At the PBEsol level, the (11-20) surface of hexagonal zirconium(III) nitride [P6_3/mmc] (thickness t = 11.1 Å) shows an electronic DOS in a window of about ±0.2 eV centered on the Fermi energy of 0.560 states/eV per atom.
According to PBEsol, orthorhombic HfZr3CN3 [Amm2] has an electronic DOS in a window of about ±0.4 eV centered on the Fermi energy of 0.276 states/eV per atom.
According to LDA, cubic Zr6AlSn [Pm-3] has an electronic DOS in a window of about ±0.4 eV centered on the Fermi energy of 1.226 states/eV per atom.
According to PBE0@PBE, the (001) surface of monoclinic aluminum orthotantalate [C2/m] (thickness t = 18.6 Å) has an electron affinity (EA) of 2.08 eV.
At the LDA level, the (010) surface of orthorhombic PtNiGe2 [Pmc2_1] (thickness t = 5.9 Å) shows an average nearest-neighbor distance ⟨dNN⟩ of 2.367 Å, a geometric slab thickness excluding atomic radii of 4.463 Å and a shortest nearest-neighbor distance of 2.348 Å.
According to HSE06@PBE, GeSiO4 [Cmmm] has a theoretical Eg of 4.90 eV.
At the r2SCAN level, orthorhombic VCrAs2 [Pmc2_1] shows a mean atomic volume of 14.5 A^3/atom.
According to HSE06, a neutral Al vacancy in AlInO3 [R3c] (40-atom cell) has a theoretical widest DOS gap near the Fermi level EF of 3.141 eV, a theoretical occupied-unoccupied gap of 0.336 eV, a net spin magnetization integrated over the cell of 3 μ_B and a largest local magnetic moment (spin contribution) of 0.510 μ_B.
At the PBEsol level, the neutral point defect H_i in orthorhombic TaWMo4P6 [Pmm2] (pure-element reservoirs, 24-atom supercell) shows a formation enthalpy of 0.26 eV.
At the PBE level, monoclinic Si2GeO6 [C2] shows a mixing energy relative to GeO2 and SiO2 in the P3121 structure of 11.30 meV atom⁻¹.
At the r2SCAN+D3(BJ) level, the neutral point defect Se_S (site 2 of 3) in trigonal TiMoS3Se [P3m1] (calculated in a cell of 24 atoms) (remark: doubtful) shows an electronic DOS in a window of about ±0.4 eV centered on the Fermi energy of 0.262 states/eV per atom.
At the HSE06@PBE level, tetragonal Mg3H2Cl4 [I4/mmm] shows a theoretical Eg of 4.98 eV.
At the PBE+D3(BJ) level, the (010) surface of Mg2ZnO3 [C2/m] (9.1 Å film) shows an electron affinity (EA) of 3.86 eV.
At the PBE+D3 level, an isolated sheet of monoclinic CaCdI4 [P2/m] (1 layer thick) shows a valence band maximum below the vacuum level of 6.39 eV.
At the PBE+D3(BJ) level, the neutral point defect O_i in hexagonal indium(II) telluride [P6_3/mmc] (calculated in a cell of 32 atoms) shows a maximum displacement of a host atom from its unrelaxed position of 0.803 Å.
According to HSE06, the neutral point defect Xe_i in wurtzite cadmium monoxide [P6_3mc] (calculated in a cell of 36 atoms) has a theoretical widest DOS gap near the Fermi level EF of 0.753 eV and a theoretical occupied-unoccupied gap of 0.753 eV. Experimentally, undoped CdO (Fm-3m) has an optical gap of 2.3 eV.
According to PBE, hexagonal Pt6Ge2Si [P-6] (remark: doubtful: it includes the strain energy of another functional's geometry) has an enthalpy of formation of -0.41 eV atom⁻¹.
According to PBE0@PBE, orthorhombic Tl4Ga4SeSTe6 [Amm2] has a theoretical Eg of 1.64 eV.
At the PBE level, a (110) film of VFe (about 10 Å thick, with Al for the outermost V) shows a vacuum work function of 4.69 eV.
At the SevenNet-0 (machine-learned potential) level, N substituting for O (site 4 of 5) in Mg2Zn3O5 [R3m] (1 in 15) shows a substitution energy of 4.56 eV.
At the PBE level, orthorhombic BaPbZr2O6 [Pmm2] shows an a-axis lattice constant of 4.212 Å, a lattice constant b of 8.418 Å and a unit-cell parameter c of 4.255 Å.
At the PBE level, hexagonal MnCoPb [P6_3/mmc] shows an electronic DOS in a window of about ±0.2 eV centered on the Fermi energy of 0.760 states/eV per atom, a spin polarization ratio near the Fermi energy of -29.80 % and a largest local magnetic moment (spin contribution) of 3.561 μ_B.
According to PET-MAD-S 1.6 (machine-learned potential), an isolated sheet of monoclinic ordered Sn0.5Ge0.5F2 [P2_1] (1 layer thick) (remark: doubtful: it includes the strain energy of another functional's geometry) has an enthalpy of formation of -2.27 eV atom⁻¹.
At the PET-OMat-S (machine-learned potential) level, the (010) surface of Fe2Ni [Immm] (6.8 Å film) shows a surface energy σ of 2.40 J/m2.